beta-Ga2O3 (space group C2/m), Ni replacing Ga (Ni_Ga), octahedral Ga site, charge -1, 2 unpaired electrons, no free-carrier scattering, 1e20 defects/cm³, averaged over directions by r2SCAN + T-matrix and Boltzmann transport (remark: this method missed its lab check on dopants that give free carriers; the defect's scattering is probably a little low; leaves out scattering by the defect's spin or reorientation) -> κ_L (300 K, defect IFC perturbation only) 18.2 W/(m K)
layered hexagonal GaN doped with 41.7 cat% Lu, held flat, stress-free, one quasi-random Ga28Lu20N48 cell by LDA (remark: not checked against measurements) -> energy relative to the wurtzite-type (B4) structure 163.6 meV per formula unit